Simulation summary

With HSE06, we obtain for a missing oxygen atom near the interface of o-Hf0.5Zr0.5O2(100) on a-SiO2 (5.7 Å into the amorphous SiO2 from interface 1, at a site bonded to 2 Si) (remark: one site in one model; includes a wider rearrangement of the stack; not converged with the cell's size; this method missed its lab check) an ε(+2/0) above the valence band of orthorhombic-phase Hf0.5Zr0.5O2 of 3.19 eV, a transition level below conduction band of orthorhombic Hf0.5Zr0.5O2 (+2/0) of 2.38 eV, an ε(+2/0) − E_VBM, a-SiO2 of 3.62 eV and a trap depth below the conduction band of amorphous SiO2, +2/0 transition of 3.85 eV.